| crystal | space group | method | powder-averaged static SHG coefficient [pm/V] | maximum co-polarised NLO coefficient d in the static limit [pm/V] |
|---|---|---|---|---|
| Ge1 O4 Ti1 | I4̄ | r²SCAN, static, by perturbation theory | 3.72 | 5.09 |
| ZnTiWO6 | R3 | r²SCAN, static, by perturbation theory | 20.97 | 30.23 |
| barium titanium germanate | P4bm | r²SCAN, static, by perturbation theory | 3.09 | 3.54 |
| Ba1 S2 Se1 | P4̄2₁m | r²SCAN, static, by perturbation theory | 1.39 | 1.90 |
| TlTeO2F | Cm | r²SCAN, static, by perturbation theory | 8.96 | 19.82 |
| H2 I1 Lu1 O5 | P1 | r²SCAN, static, by perturbation theory | 4.61 | 9.05 |
| Tl2AsF5 | Fmm2 | r²SCAN, static, by perturbation theory | 2.11 | 3.51 |
| potassium niobium oxide | Amm2 | r²SCAN, static, by perturbation theory | 14.68 | 20.22 |